Computed values

At the harmonic transition-state theory on RPBE//rev-vdW-DF2 level, the reaction RuO(PhEt)* → Ru(PhEt)* + O* on Ru(0001) (PhEt: ethylbenzene) shows a log10 of the forward rate constant in s⁻¹ (200 °C) of 10.9, a log10 of the forward rate constant in s⁻¹ (300 °C) of 11.2, a log10 of the forward rate constant in s⁻¹ (400 °C) of 11.5 and a log10 of the backward rate constant in s⁻¹ (300 °C, per site at unit coverages) of 6.5.